{"formula": "Na2BaMgP2O8", "sg": "P-3", "xc": "HSE", "theoretical widest gap near the Fermi level [eV]": 7.027, "theoretical gap between filled and empty levels [eV]": 7.027}
{"formula": "ScZn3InO6", "sg": "R3m", "case": "Au atom occupying a Zn lattice site (site 3 of 3), 1 in 9", "xc": "HSE", "theoretical widest gap near the Fermi level [eV]": 1.696, "theoretical gap between filled and empty levels [eV]": 1.696, "net spin moment of the cell [μB]": 1, "largest spin moment on one atom [μB]": 0.497}
{"formula": "indium orthovanadate-III", "case": "Se atom occupying a vanadium lattice site, 1 in 6", "xc": "GGA-PBEsol", "remark": "doubtful", "theoretical widest gap near the Fermi level [eV]": 1.464}
{"formula": "3R-copper indium oxide", "xc": "DSH", "theoretical widest gap near the Fermi level [eV]": 2.252, "theoretical gap between filled and empty levels [eV]": 2.252}